Computed values

- amorphous InGaZnO4 (cooled at 3 K/ps), In atom (neighbours O at 2.08, 2.09, 2.15, 2.17, 2.18 and 2.41 Å; nearest metal Zn at 2.99 Å), defect-free, quenched sample 7: HSE06 ΔSCF on r2SCAN geometries (remark: not checked against measurements; a learned potential made the glass) core-level In 3d binding-energy shift (relative to its element's mean in the defect-free film) -0.38 eV